| compound | symmetry | method | result |
|---|---|---|---|
| K2Sn2O3 | I213 | an optimally tuned hybrid (PBE-based, with a spin-orbit correction) | calculated energy difference ΔE_g between the smallest direct and fundamental band gaps using the optimally tuned (OT) hybrid 0.02 eV |
| tin monoxide | P2₁3, no. 198 | an optimally tuned hybrid (PBE-based, with a spin-orbit correction) | calculated energy difference ΔE_g between the smallest direct and fundamental band gaps using the optimally tuned (OT) hybrid 0.00 eV |
| sodium beryllate | Ibam, no. 72 | an optimally tuned hybrid (PBE-based) | calculated energy difference ΔE_g between the smallest direct and fundamental band gaps using the optimally tuned (OT) hybrid 0.24 eV; tuned amount of Fock exchange in the short range 34.4 %; Wannier spread Ω of the orbital used for tuning 0.93 Å² |
| KH2PO4 | Fdd2 | an optimally tuned hybrid (PBE-based) | calculated energy difference ΔE_g between the smallest direct and fundamental band gaps using the optimally tuned (OT) hybrid 0.01 eV; tuned amount of Fock exchange in the short range 39.8 %; Wannier spread Ω of the orbital used for tuning 3.45 Å² |
| Cs₃SbS₃ | P2₁3, no. 198 | an optimally tuned hybrid (PBE-based, with a spin-orbit correction) | calculated energy difference ΔE_g between the smallest direct and fundamental band gaps using the optimally tuned (OT) hybrid 0.06 eV |
| BaHPO₄·H₂O | P1, no. 1 | an optimally tuned hybrid (PBE-based, with a spin-orbit correction) | calculated energy difference ΔE_g between the smallest direct and fundamental band gaps using the optimally tuned (OT) hybrid 0.32 eV |
| CdS2O7 | P21/c | an optimally tuned hybrid (PBE-based, with a spin-orbit correction) | calculated energy difference ΔE_g between the smallest direct and fundamental band gaps using the optimally tuned (OT) hybrid 0.00 eV |
| NaMgSb | P4/nmm | an optimally tuned hybrid (PBE-based, with a spin-orbit correction) | calculated energy difference ΔE_g between the smallest direct and fundamental band gaps using the optimally tuned (OT) hybrid 0.14 eV |
| anti-Ruddlesden-Popper Ca₄Sb₂O | I4/mmm, no. 139 | an optimally tuned hybrid (PBE-based, with a spin-orbit correction) | calculated energy difference ΔE_g between the smallest direct and fundamental band gaps using the optimally tuned (OT) hybrid 0.31 eV |
| TaInCd₂O₆ | P2₁/c, no. 14 | an optimally tuned hybrid (PBE-based, with a spin-orbit correction) | calculated energy difference ΔE_g between the smallest direct and fundamental band gaps using the optimally tuned (OT) hybrid 0.00 eV |
| grossular garnet Al₂Ca₃Si₃O₁₂ | - | an optimally tuned hybrid (PBE-based) | calculated energy difference ΔE_g between the smallest direct and fundamental band gaps using the optimally tuned (OT) hybrid 0.00 eV; tuned amount of Fock exchange in the short range 34.6 %; Wannier spread Ω of the orbital used for tuning 0.91 Å² |
| cesium hexafluorobismuthate | R3̄, no. 148 | an optimally tuned hybrid (PBE-based, with a spin-orbit correction) | calculated energy difference ΔE_g between the smallest direct and fundamental band gaps using the optimally tuned (OT) hybrid 0.30 eV |
| LuNbO4 | P2/c | an optimally tuned hybrid (PBE-based, with a spin-orbit correction) | calculated energy difference ΔE_g between the smallest direct and fundamental band gaps using the optimally tuned (OT) hybrid 0.25 eV |
| MoNbLiO₆ | P4̄2₁m, no. 113 | an optimally tuned hybrid (PBE-based, with a spin-orbit correction) | calculated energy difference ΔE_g between the smallest direct and fundamental band gaps using the optimally tuned (OT) hybrid 0.09 eV |
| LuCs₃Cl₆ | I4/m, no. 87 | an optimally tuned hybrid (PBE-based, with a spin-orbit correction) | calculated energy difference ΔE_g between the smallest direct and fundamental band gaps using the optimally tuned (OT) hybrid 0.13 eV |
| lithium zinc silicate | Pmn2₁, no. 31 | an optimally tuned hybrid (PBE-based, with a spin-orbit correction) | calculated energy difference ΔE_g between the smallest direct and fundamental band gaps using the optimally tuned (OT) hybrid 0.04 eV |
| VNa₄O₄F | P2₁, no. 4 | an optimally tuned hybrid (PBE-based) | calculated energy difference ΔE_g between the smallest direct and fundamental band gaps using the optimally tuned (OT) hybrid 0.03 eV; tuned amount of Fock exchange in the short range 25.7 %; Wannier spread Ω of the orbital used for tuning 1.00 Å² |
| rock-salt sodium fluoride | Fm3̄m, no. 225 | an optimally tuned hybrid (PBE-based) | calculated energy difference ΔE_g between the smallest direct and fundamental band gaps using the optimally tuned (OT) hybrid 0.00 eV; tuned amount of Fock exchange in the short range 47.9 %; Wannier spread Ω of the orbital used for tuning 0.59 Å² |
| TiSrLi₂O₄ | I4̄2m, no. 121 | an optimally tuned hybrid (PBE-based, with a spin-orbit correction) | calculated energy difference ΔE_g between the smallest direct and fundamental band gaps using the optimally tuned (OT) hybrid 0.04 eV |
| VLi₃S₄ | P4̄3m, no. 215 | an optimally tuned hybrid (PBE-based) | calculated energy difference ΔE_g between the smallest direct and fundamental band gaps using the optimally tuned (OT) hybrid 0.30 eV; tuned amount of Fock exchange in the short range 27.2 %; Wannier spread Ω of the orbital used for tuning 2.02 Å² |
| AlGaCdS₄ | I4̄, no. 82 | an optimally tuned hybrid (PBE-based, with a spin-orbit correction) | calculated energy difference ΔE_g between the smallest direct and fundamental band gaps using the optimally tuned (OT) hybrid 0.00 eV |
| vacancy-ordered double perovskite cesium hexabromopalladate(IV) | - | an optimally tuned hybrid (PBE-based, with a spin-orbit correction) | calculated energy difference ΔE_g between the smallest direct and fundamental band gaps using the optimally tuned (OT) hybrid 0.13 eV |
| Sr₂RaTeO₆ | R3m, no. 160 | an optimally tuned hybrid (PBE-based, with a spin-orbit correction) | calculated energy difference ΔE_g between the smallest direct and fundamental band gaps using the optimally tuned (OT) hybrid 0.00 eV |
| InLu₂Rb₃O₆ | C2/m, no. 12 | an optimally tuned hybrid (PBE-based, with a spin-orbit correction) | calculated energy difference ΔE_g between the smallest direct and fundamental band gaps using the optimally tuned (OT) hybrid 0.06 eV |
| RbCs₂Br₃ | P4/mmm, no. 123 | an optimally tuned hybrid (PBE-based, with a spin-orbit correction) | calculated energy difference ΔE_g between the smallest direct and fundamental band gaps using the optimally tuned (OT) hybrid 0.00 eV |
| vacancy-ordered double perovskite Cs2SnBr6 | Fm-3m | an optimally tuned hybrid (PBE-based, with a spin-orbit correction) | calculated energy difference ΔE_g between the smallest direct and fundamental band gaps using the optimally tuned (OT) hybrid 0.00 eV |
| α-aluminum oxide | - | an optimally tuned hybrid (PBE-based) | calculated energy difference ΔE_g between the smallest direct and fundamental band gaps using the optimally tuned (OT) hybrid 0.00 eV; tuned amount of Fock exchange in the short range 35.6 %; Wannier spread Ω of the orbital used for tuning 0.83 Å² |
| AuLaO₃ | Pbcm, no. 57 | an optimally tuned hybrid (PBE-based, with a spin-orbit correction) | calculated energy difference ΔE_g between the smallest direct and fundamental band gaps using the optimally tuned (OT) hybrid 0.00 eV |
| CaSi₂B₂O₈ | Pnma, no. 62 | an optimally tuned hybrid (PBE-based) | calculated energy difference ΔE_g between the smallest direct and fundamental band gaps using the optimally tuned (OT) hybrid 0.00 eV; tuned amount of Fock exchange in the short range 37.0 %; Wannier spread Ω of the orbital used for tuning 0.81 Å² |
| BaBe₂B₂O₆ | Fddd, no. 70 | an optimally tuned hybrid (PBE-based, with a spin-orbit correction) | calculated energy difference ΔE_g between the smallest direct and fundamental band gaps using the optimally tuned (OT) hybrid 0.15 eV |
| CuZnBS3 | C2221 | an optimally tuned hybrid (PBE-based, with a spin-orbit correction) | calculated energy difference ΔE_g between the smallest direct and fundamental band gaps using the optimally tuned (OT) hybrid 0.44 eV |
| defect chalcopyrite zinc gallium selenide | - | an optimally tuned hybrid (PBE-based, with a spin-orbit correction) | calculated energy difference ΔE_g between the smallest direct and fundamental band gaps using the optimally tuned (OT) hybrid 0.00 eV |